DFT results

Formula & Symmetry & Theory & Result \\
\hline
Y2DyRb3Se6 & C2/m, #12 & r2SCAN+rVV10 shifted to the HSE06 gap & refractive index at long wavelengths 2.25; electronic permittivity 5.07; refractive index at 589 nm 2.39; birefringence at long wavelengths 0.098; birefringence at 589 nm 0.135; Abbe number 12 \\
AlGeSe & R-3m, #166 & r2SCAN+rVV10 shifted to the HSE06 gap & refractive index at long wavelengths 2.83; electronic permittivity 8.02; refractive index at 589 nm 3.16; birefringence at long wavelengths 0.105; birefringence at 589 nm 0.094; onset of direct absorption at 1 per μm 1.86 eV \\
FeKF4 & Cmcm, #63 & r2SCAN+U shifted to the HSE06 gap & refractive index at long wavelengths 1.48; electronic permittivity 2.20; refractive index at 589 nm 1.50; birefringence at long wavelengths 0.030; birefringence at 589 nm 0.032; Abbe number 40 \\
ordered Cd0.8Zn0.2O & I4, #79 & r2SCAN shifted to the HSE06 gap & refractive index at long wavelengths 2.24; electronic permittivity 5.04; refractive index at 589 nm 2.41; birefringence at long wavelengths 0.006; birefringence at 589 nm 0.013; onset of direct absorption at 1 per μm 2.47 eV \\
ScKGeCl6 & P-31c, #163 & r2SCAN+rVV10 shifted to the HSE06 gap & refractive index at long wavelengths 1.85; electronic permittivity 3.42; refractive index at 589 nm 1.90; birefringence at long wavelengths 0.077; birefringence at 589 nm 0.097; Abbe number 21 \\
NbF4 & I4/mmm, #139 & r2SCAN+rVV10 shifted to the HSE06 gap & refractive index at long wavelengths 1.71; electronic permittivity 2.93; refractive index at 589 nm 1.77; birefringence at long wavelengths 0.020; birefringence at 589 nm 0.033; onset of direct absorption at 1 per μm 3.47 eV \\
Ba4IrO6 & R-3c & r2SCAN shifted to the HSE06 gap & refractive index at long wavelengths 2.22; electronic permittivity 4.91; refractive index at 589 nm 1.97; birefringence at long wavelengths 0.113; birefringence at 589 nm 0.305; onset of direct absorption at 1 per μm 1.57 eV \\
C2H4N3O4PZn & Pca2_1, #29 & r2SCAN+rVV10 shifted to the HSE06 gap & refractive index at long wavelengths 1.63; electronic permittivity 2.65; refractive index at 589 nm 1.64; birefringence at long wavelengths 0.103; birefringence at 589 nm 0.109; Abbe number 55 \\